formula, system, functional, remark, result
InGaZnO4 in the amorphous phase, "O atom (bonded to 1 In, 1 Ga and 1 Zn; to 1 In, 1 Ga and 2 Zn without the defect; 2.31 Å from the defect) at an O vacancy (charge +2; the missing O was bonded to 1 In and 3 Zn; nearest metals Zn at 2.2 Å, In at 2.2 Å, Zn at 2.4 Å, Zn at 2.5 Å and Zn at 3.3 Å)", LAK on r2SCAN geometries, such values missed their lab check; a learned potential made the glass, C_Q(¹⁷O) 4.30 MHz
amorphous In-Ga-Zn-O (In:Ga:Zn = 3:1:2), "O atom (bonded to 1 In, 1 Ga and 1 Zn; 3.12 Å from the defect) at interstitial H (charge +1; as a hydroxyl; nearest metals Zn at 2.5 Å, In at 2.5 Å, Zn at 2.7 Å, In at 2.8 Å and Ga at 3.5 Å)", HSE06 on r2SCAN geometries, "such values missed their lab check; a learned potential made the glass; includes a lasting rearrangement of the glass; the sign means little, as η is near 1", C_Q(¹⁷O) -4.43 MHz
a-InGaO (In:Ga = 1:1), "O atom (bonded to 1 In and 2 Ga at 1.87 to 2.02 Å), defect-free quenched configuration #3", r²SCAN, such values missed their lab check; a learned potential made the glass, C_Q(¹⁷O) 5.09 MHz; η (EFG) 0.57